Simulation summary

monoclinic NiThGe₃(112̄) (space group No. 10) (no spin) was studied in DFT-r2SCAN, where its workfunction equals 4.0 eV.